HSE06 with spin-orbit coupling predicts that AgSbTe [Pnma, No. 62] has an E_inv (HSE06, negative for inverted bands) of -0.12 eV.